DFT results

formula; functional; average DOS within approximately ±0.2 eV of the Fermi level [states/eV per atom]; ⟨v_F⟩ [10⁵ m/s]; isotropically averaged Drude plasma energy [eV]; basal-plane Drude plasma energy ħω_p [eV]; c-axis Drude plasma frequency [eV]; orientationally averaged ρλ figure of merit [10⁻¹⁶ Ω m²]
tetragonal zirconium(II) hydride; BLYP; 0.194; 4.551; 3.699; 3.650; 3.795; 19.50